Computed values

[DFT (PBEsol)] MnCoFeNi5 (space group P4/mmm): net magnetic moment μ = 1.25 μB/atom
[DFT (PBE)] Co2Cu (space group I4/mmm), (100) surface, 5.1 Å film: net magnetic moment μ = 1.22 μB/atom
[revPBE+D3(BJ)] güggenite (Cu2MgO3), (010) facet, 9.5 Å thin film: net magnetic moment μ = 0.13 μB/atom
[DFT (PBE)] Rh4CuCoO8 (space group F-43m, #216): net magnetic moment μ = 0.26 μB/atom
[AM05] D019 Co3W (0001) (space group P63/mmc, #194), 8.2 Å thin film: net magnetic moment μ = 0.33 μB/atom
[r2SCAN meta-GGA] CrCsCl3 (100) (space group C2/m, #12), 12.4 Å thin film (remark: not the ground state): net magnetic moment μ = 0.80 μB/atom
[r2SCAN meta-GGA] Cu3Ni (11-20) (space group R-3m, #166), 3.7 Å thin film: net magnetic moment μ = 0.16 μB/atom
[DFT (PBE)] EuTe (001) (space group Fm-3m, #225), 15.9 Å thin film: net magnetic moment μ = 3.50 μB/atom
[DFT-LDA] FeCo (11-20) (space group R-3m, #166), 6.3 Å thin film: net magnetic moment μ = 2.16 μB/atom
[DFT-LDA] NiCo2 (0001) (space group P-3m1, #164), 6.0 Å thin film: net magnetic moment μ = 1.34 μB/atom
[r2SCAN meta-GGA] fct PtCo (110), 9.5 Å thin film: net magnetic moment μ = 1.26 μB/atom
[DFT-LDA] VSnSe4 (space group P2/m), sheet, 1 layer: net magnetic moment μ = 0.13 μB/atom